First-principles data

According to RPBE//rev-vdW-DF2, the reaction Mo(acac)* → Mo* + acac* on Mo(111) (acac: acetylacetonate) (remark: the barrier may be too low, as DFT didn't follow the whole path; an earlier saddle may be higher; the saddle is mainly another motion than the bond's breaking) has an activation energy from the adsorbed reactant of 0.90 eV. At the RPBE//rev-vdW-DF2 level, CH$_2$C(C)CH* → CH$_2$CC* + CH* on Ru(10-11) shows an activation energy from the adsorbed reactant of 0.67 eV.